Computed values

At the DFT (r2SCAN) level, Al3Ru2 (I4/mmm, #139) (cell and coordinates from the r²SCAN meta-GGA) shows a ρ₀λ product along a (constant mean free path approximation) of 13.7 ×10⁻¹⁶ Ω m², a ρλ along the c axis at constant λ of 31.7 ×10⁻¹⁶ Ω m² and a constant-mean-free-path ρλ (harmonic mean over the three principal axes) of 16.9 ×10⁻¹⁶ Ω m².
According to ωB97M-V//ωB97X-D3(BJ), the appearance of Bi⁺ from gas-phase BiI under electron impact (co-products: I + 2 e⁻) (remark: not checked against measurements; an atom's spin-orbit lowering may be too small) has a 0 K thermochemical threshold energy of 9.28 eV.